Computed values

crystal, symmetry, system, theory, remark, result, measured
tetragonal hafnium zirconium chromium nitride HfZrCrN₃, #107, cell parameters taken from HfZrTiN₃, PBEsol, -, "density of states N(E) averaged over approximately EF ± 0.2 eV 0.356 states/eV per atom; spin polarization near the Fermi level 7.28 %; maximum local spin moment 2.544 Bohr magnetons; direction-averaged Drude plasma frequency 5.957 eV; in-plane Drude plasma frequency 6.916 eV; ħω_p,c 3.286 eV", -
Na3SbS4, I-43m, -, PBEsol, -, hole eff. mass (directional harmonic avg.) 0.932 m0, -
cubic iron cobalt titanium oxide FeCoTi₄O₈, #216, -, PET-OMat-S (machine-learned potential), -, cell volume per atom 11.2 Å3/atom, -
TbMnO3, Pnma, -, r2SCAN, 4f levels left out, "calculated gap between occupied and unoccupied bands at the sampled k-points (may overestimate the band gap, reported as 0 below 0.1 eV) 0.15 eV", -
trigonal InGa₃N₃Sb, #156, "biaxial ε∥ = -1.6%, (0001) plane", LDA, -, density of states N(E) averaged over approximately EF ± 0.2 eV 0.119 states/eV per atom; strain energy 8.255 meV atom⁻¹; half-trace of the in-plane stress tensor (compression negative) -5.649 GPa, -
TiS2, P-3m1, on the lattice of SnS2, optB88-vdW, doubtful: the gap is so narrow that the bands may be crossed or inverted, calculated band gap Eg 0.12 eV, "unstrained TiS2 (1T, P-3m1): band gap 0.17 eV"
orthorhombic ZnB₂CSi, #31, -, TPSS, -, calculated band gap Eg 0.00 eV, -
rhombohedral ordered Mg₀.₅Zn₀.₅O, #160, "biaxial ε∥ = -1.6%, (0001) plane", PBEsol, -, calculated band gap Eg 1.57 eV, "Mg0.5Zn0.5O (alloy): band gap 4.5 eV (film, metastable solid solution)"